Simulation summary

We ran HSE06 on r2SCAN geometries on an O atom (bonded to 1 In, 1 Ga and 2 Zn; 2.85 Å from the defect) at interstitial H (charge +1; as a hydroxyl; nearest metals Zn at 2.2 Å, In at 2.6 Å, Ga at 2.7 Å, In at 2.8 Å and Ga at 2.9 Å) in am-InGaZnO4 (remark: such values missed their lab check; a learned potential made the glass) and found that its nuclear quadrupole coupling constant C_Q of ¹⁷O is 1.31 MHz.
When an O atom (neighbours Ga at 1.87 Å (which has 4 O), Zn at 2.07 Å (5 O), Zn at 2.10 Å (4 O), In at 2.36 Å (5 O); 3.22 Å from the defect) at an O vacancy holding two H (charge 0; as two H on metals; the missing O was bonded to 3 In and 1 Ga; nearest metals Ga at 1.9 Å, In at 2.3 Å, In at 2.6 Å, In at 2.6 Å and Ga at 3.3 Å) in amorphous multicomponent oxide with In, Ga and Zn cations in a mole ratio of 2:1:2 is calculated with r2SCAN meta-GGA (remark: such values missed their lab check; a learned potential made the glass), the nuclear quadrupole coupling constant C_Q of ¹⁷O is 3.42 MHz and the η (EFG) is 0.54.
When an O atom (bonded to 2 In and 2 Zn; 2.50 Å from the defect) at interstitial H (charge -1; as H on metal; nearest metals Zn at 1.7 Å, In at 1.9 Å, Zn at 2.3 Å, Zn at 2.9 Å and Ga at 3.1 Å) in amorphous multicomponent oxide with In, Ga and Zn cations in a mole ratio of 1:1:2 is calculated with r2SCAN meta-GGA (remark: such values missed their lab check; a learned potential made the glass; usually not the lowest form at this charge; includes a lasting rearrangement of the glass), the nuclear quadrupole coupling constant C_Q of ¹⁷O is -2.08 MHz and the η (EFG) is 0.80.
We ran LAK on r2SCAN geometries on an O atom (bonded to 2 In and 1 Zn; to 3 In and 1 Zn without the defect; 3.07 Å from the defect) at an O vacancy holding two H (charge 0; as two H on metals; the missing O was bonded to 4 In; nearest metals In at 1.9 Å, In at 2.4 Å, In at 2.6 Å, In at 3.5 Å and In at 3.6 Å) in amorphous In-Ga-Zn oxide (In:Ga:Zn = 2:1:1) (remark: such values missed their lab check; a learned potential made the glass; includes a lasting rearrangement of the glass; the sign means little, as η is near 1) and found that its nuclear quadrupole coupling constant C_Q of ¹⁷O is -2.63 MHz.